DFT results

## Si(100)-(2×1) with every dimer capped by one OH and one H, the OH groups aligned on one side of the row, surface Si atom (bonded to H and 2 Si, and to O of the adsorbate; 1.4 Å below the adsorbate-free surface's top heavy atom) beside reacted N2O (split into N2 (with no bond to the surface) and O (on Si)), coverage 0.85 per nm²
HSE06 ΔSCF on r²SCAN+rVV10 geometries results
remark: other products may be lower
silicon 2p3/2 ionisation energy referred to the adsorbate-free surface's vacuum level after calibration against a single measured line: 104.87 eV
Si 2p3/2 relative binding energy (substrate line set to zero): 1.19 eV